First-principles data

Q: What does LAK give for In2GaAlP4 (R3m)?
A: The effective mass of electrons is 0.18 m_e.

Task: estimate the PBEsol result for As2 Ba4 N1 P1 Zn2 (Pm, no. 6) ((001) biaxial strain, ε = -1.5%) (remark: doubtful).
Answer: effective mass of electrons 0.31 m_e

Q: What does rev-vdW-DF2 give for In1 P1 S1 (C2/m, no. 12)?
A: The effective mass of electrons is 0.23 m_e.

Q: What does r2SCAN give for InAlAs2 (indium aluminum arsenide) (P3m1, no. 156)?
A: The effective mass of electrons is 0.08 m_e.

Task: estimate the r2SCAN+D3(BJ) result for C22H14N2O2S (C2/c, no. 15) ((100) biaxial strain, ε = +1.6%) (remark: doubtful).
Answer: effective mass of electrons 4.06 m_e

Task: estimate the PBEsol result for Be3 Cd3 S1 Se5 (Cm, no. 8).
Answer: effective mass of electrons 0.16 m_e

Task: estimate the r2SCAN+SOC result for La2Zr2O7 (Fd-3m) (+1.2% biaxial strain in the (111) plane).
Answer: effective mass of electrons 1.08 m_e

Q: What does PBEsol give for NaAg3HfTe4 (sodium silver hafnium telluride) (P-43m, no. 215)?
A: The effective mass of electrons is 0.60 m_e.

Task: estimate the r2SCAN result for La4NiO8 (lanthanum nickel oxide) (Cmmm, no. 65).
Answer: effective mass of electrons 2.21 m_e

Task: estimate the r2SCAN result for Ge1 In1 Te3 (R-3, no. 148).
Answer: effective mass of electrons 0.11 m_e

Q: What does mBJ give for As4 Cs1 N3 O6 (P6/mmm, no. 191)?
A: The effective mass of electrons is 0.50 m_e.

Q: What does r2SCAN+rVV10 give for ScInN2 (scandium indium nitride) (P3m1, no. 156) (-1.2% [0001] uniaxial strain)?
A: The effective mass of electrons is 0.21 m_e.

Q: What does PBEsol give for As1 Nb1 O5 (P4/nmm, no. 129)?
A: The effective mass of electrons is 0.49 m_e.

In experiments on CdIn2S4 (Fd-3m), the electron mass is 0.3 m_e (density-of-states, Seebeck effect).
Task: estimate the rSCAN result for CdIn2S4 (cadmium indium sulfide) (R-3m, no. 166).
Answer: effective mass of electrons 0.34 m_e

Q: What does vdW-DF-cx give for CaSn2ZnO4 (calcium tin zinc oxide) (Imm2, no. 44) (remark: doubtful: it relaxed to a cell whose proportions differ from the given one's by over 8%)?
A: The effective mass of electrons is 0.22 m_e.

Task: estimate the PBEsol result for Mg3Y2O6 (magnesium yttrium oxide) (R3m, no. 160).
Answer: effective mass of electrons 0.47 m_e

Task: estimate the PBEsol result for SrPdO3 (strontium palladium oxide) (P63/mmc, no. 194).
Answer: effective mass of electrons 0.92 m_e

Q: What does HSE06+D3(BJ) give for C5H4Br2OS2 (C2/c, no. 15) (under 1 GPa pressure) (remark: doubtful: the result may have an error that comes from the set-up or the analysis)?
A: The effective mass of electrons is 1.57 m_e.

Task: estimate the GLLB-SC result for Ba1 S3 Si1 (C2/m, no. 12) (using the BaSiSe3 cell parameters).
Answer: effective mass of electrons 0.80 m_e

Q: What does r2SCAN+rVV10 give for C3H5ClN2Se (P21/c, no. 14) (remark: doubtful)?
A: The effective mass of electrons is 2.45 m_e.

Q: What does mTASK give for Hf1 La1 O6 P1 (P312, no. 149) (using the LaHfSbO6 cell parameters) (remark: doubtful: the run may have ended in a false, metastable or unconverged electronic or spin state)?
A: The effective mass of electrons is 1.69 m_e.

Task: estimate the r2SCAN result for Pb2 Se3 Te2 Zn3 (R3m, no. 160) (under 1 GPa pressure).
Answer: effective mass of electrons 0.65 m_e

Task: estimate the PBEsol result for Ca1 Ge2 O8 Pb3 (C2, no. 5) (-0.5% [010] uniaxial strain).
Answer: effective mass of electrons 1.26 m_e

Task: estimate the PBEsol result for Zr3HfO8 (zirconium hafnium oxide) (Pmm2, no. 25).
Answer: effective mass of electrons 0.79 m_e